1. La12Co6In [Im-3]: DFT-r2SCAN mean spins by Hirshfeld partitioning (Co) 0.83 μB
2. Ca2CoCuN [P4/mmm]: DFT-r2SCAN mean spins by Hirshfeld partitioning (Co) 1.22 μB
3. VSb2 [C2/m]: DFT-r2SCAN (remark: The state that began with all its spins parallel has lost its moments, and lies 5.8 meV per spin above this order in r2SCAN, which is far less than parallel spins do in the model. So its spins don't follow the model, and none of these values can be relied on) mean spins by Hirshfeld partitioning (V) 0.71 μB
4. V6CrAl [Pm-3]: DFT-r2SCAN mean spins by Hirshfeld partitioning (Cr) 1.81 μB
5. Zr3CoIr [C2/m]: DFT-r2SCAN mean spins by Hirshfeld partitioning (Co) 0.49 μB
6. HfTaMn [Imma]: DFT-r2SCAN mean spins by Hirshfeld partitioning (Mn) 1.94 μB
7. MoSi2-type FeAl2 [I4/mmm]: DFT-r2SCAN (remark: The state that began with all its spins parallel has lost its moments, and lies 18 meV per spin above this order in r2SCAN, which is far less than parallel spins do in the model. So its spins don't follow the model, and none of these values can be relied on) mean spins by Hirshfeld partitioning (Fe) 0.95 μB
8. Sc2MgFe [P4/mmm]: DFT-r2SCAN mean spins by Hirshfeld partitioning (Fe) 1.96 μB
9. CaSc3Fe [Pm-3m]: DFT-r2SCAN mean spins by Hirshfeld partitioning (Fe) 0.95 μB
10. V6FeRu [Pm-3]: DFT-r2SCAN mean spins by Hirshfeld partitioning (Fe) 1.92 μB